First-principles data

Formula & Functional & Remark & Activation energy from the adsorbed reactant [eV] \\
\hline
WBr₄* → WBr₃* + Br* on W(110) & RPBE//rev-vdW-DF2 & the barrier may be too low, as DFT didn't follow the whole path; a reactant or product has no intact minimum & 0.13 \\